Computed values

1. 4H-SiC, Si–Sc defect pair (Si_C–Sc_Si), 4H polytype, charge 0, spin 1/2, on the quasi-cubic site of C and the quasi-cubic site of Si, about C3v symmetry, nucleus: Si with 4 C at 1.88 to 1.96 Å, 6.77 Å from the atom with the most spin: hybrid DFT (HSE06) spin density integrated over the atom's Voronoi cell 0.006 electrons, site-projected net spin of s character (PAW sphere) 0.001 electrons, Np↑ − Np↓ in the atom's PAW sphere 0.003 electrons, d contribution to the site's PAW-sphere spin magnetisation 0.001 electrons
2. HfO₂ (space group Pca2₁, #29), Y on the Hf site, charge +1, spin 1, about C1 symmetry, nucleus: Hf with 7 O at 2.02 to 2.18 Å, 2.18 Å from the atom with the most spin: hybrid DFT (HSE06) (remark: a lower, rearranged state exists; the defect's images may have set the spin's place; the electron may be partly the host's own) spin density integrated over the atom's Voronoi cell -0.025 electrons, site-projected net spin of s character (PAW sphere) -0.001 electrons, Np↑ − Np↓ in the atom's PAW sphere -0.001 electrons, d contribution to the site's PAW-sphere spin magnetisation -0.024 electrons